Calculated properties

sinoite (disilicon dinitride oxide), V_N–V_Si center, charge 0, spin 1/2, about C1 symmetry, nucleus: Si with 1 O at 1.63 Å and 3 N at 1.72 to 1.73 Å, 1.72 Å from the atom with the most spin, mean of 2 alike; HSE06 hybrid DFT (remark: the isotropic part lacks core polarization); principal ²⁹Si hyperfine value (smallest in size) 29.9 MHz; principal ²⁹Si hyperfine value (middle in size) 31.6 MHz; principal ²⁹Si hyperfine value (largest in size) 32.2 MHz
elemental silicon, substitutional vanadium, charge 0, spin 1/2, about D2d symmetry, nucleus: Si with 4 Si at 2.36 Å, 5.94 Å from the atom with the most spin, mean of 4 alike; HSE06 hybrid DFT (remark: the ground state is unsure; sensitive to the k-mesh; the isotropic part lacks core polarization); principal ²⁹Si hyperfine value (smallest in size) 3.33 MHz; principal ²⁹Si hyperfine value (middle in size) 3.54 MHz; principal ²⁹Si hyperfine value (largest in size) 7.31 MHz
α-quartz silicon(IV) oxide, V_Si–Li_i center, charge -2, spin 1/2, about C1 symmetry, nucleus: Si with 4 O at 1.59 to 1.65 Å, 3.59 Å from the atom with the most spin; HSE06 hybrid DFT (remark: HSE06, which gave the structure, may spread the hole too far; the isotropic part lacks core polarization); principal ²⁹Si hyperfine value (smallest in size) 3.74 MHz; principal ²⁹Si hyperfine value (middle in size) 3.96 MHz; principal ²⁹Si hyperfine value (largest in size) -6.60 MHz
4H-carborundum (P63mc, hexagonal), Cl_C–V_Si center, 4H polytype, charge 0, spin 1/2, on the hexagonal site of C and the quasi-cubic site of Si, about C1 symmetry, nucleus: Si with 4 C at 1.83 to 1.90 Å, 1.83 Å from the atom with the most spin; HSE06 hybrid DFT (remark: the isotropic part lacks core polarization); principal ²⁹Si hyperfine value (smallest in size) 31.9 MHz; principal ²⁹Si hyperfine value (middle in size) 33.3 MHz; principal ²⁹Si hyperfine value (largest in size) 35.5 MHz
β-trisilicon tetranitride, B_Si–O_N center, charge -1, spin 1/2, on the N site with 3 Si at a mean 1.74 Å, about C1 symmetry, nucleus: Si with 4 N at 1.71 to 1.74 Å, 4.56 Å from the atom with the most spin; HSE06 hybrid DFT (remark: this charge is never the stable one; the isotropic part lacks core polarization); principal ²⁹Si hyperfine value (smallest in size) -41.8 MHz; principal ²⁹Si hyperfine value (middle in size) -42.0 MHz; principal ²⁹Si hyperfine value (largest in size) -48.8 MHz
zinc-blende SiGe (F-43m, cubic), V_Ge defect, an ordered alloy, charge -2, spin 1, about D2d symmetry, nucleus: Si with 3 Ge at 2.43 to 2.50 Å, with the most spin, mean of 4 alike; HSE06 hybrid DFT (remark: a lower, rearranged state exists; the state is in doubt; the isotropic part lacks core polarization); principal ²⁹Si hyperfine value (smallest in size) -222 MHz; principal ²⁹Si hyperfine value (middle in size) -224 MHz; principal ²⁹Si hyperfine value (largest in size) -251 MHz